compound, space group, case, functional, remark, E_form [eV]
Nb2RuSi2, "C2/m, no. 12", "neutral H_i center, 30-atom supercell, elemental reference states", PET-OMat-S+D3(BJ) (machine-learned potential), -, -0.45
Sr3PdSn3Bi2, "P31m, no. 157", "neutral V_Sn center, 27-atom supercell, elemental reference states", LDA, doubtful: it includes the strain energy of another functional's geometry, 0.99
Ru2Ir9Ni, "P4/mmm, no. 123", "neutral V_Ni center, 48-atom supercell, elemental reference states", PBEsol, -, 1.96
La2Ir4ZnGe3, P-4m2, "neutral N interstitial, 30-atom cell, from the pure elements", MACE-MPA-0 (machine-learned potential), -, 0.42
ordered In0.5Ga0.5P0.125Sb0.875, "Pm, no. 6", "neutral P_Sb center (site 4 of 7), 32-atom supercell, elemental reference states", MS1, doubtful: it includes the strain energy of another functional's geometry, -0.10
TiTa3Nb2C3, "P3m1, no. 156", "neutral Ta_Nb center (site 1 of 2), 36-atom supercell, elemental reference states", PBEsol, -, -0.17
K7NbAs4, Pmn21, "neutral K vacancy (3-fold site), 24-atom cell, from the pure elements", PBEsol, -, 1.27
Ca2CrPO7, "Cm, no. 8", "neutral V_O center (site 2 of 5), 33-atom supercell, elemental reference states", WC, doubtful: it includes the strain energy of another functional's geometry, 4.31